## Hf impurity at the Σ7 (21-30)[0001] symmetric tilt grain boundary in hexagonal close-packed Ru, Ru substitutional site, 1.1 Å off the boundary plane, 1 solute/0.61 nm²
r2SCAN results
remark: this method missed its lab check
dopant or impurity segregation energy, bulk Ru substitutional site as zero (negative if trapped): -0.91 eV

## Zr at the Ru/TiN coincidence phase boundary, (0001) plane of Ru against the Ti-terminated (111) plane of TiN, 1 solute per 1.01 nm², 16:13 surface unit cell match, twist angle 13.9°, TiN strain 0.3% and 0.3%
r2SCAN results
remark: not checked against measurements; an idealized interface, with no sites tried inside the TiN
E_seg,min (from a bulk Ru substitutional site, negative if bound): -0.33 eV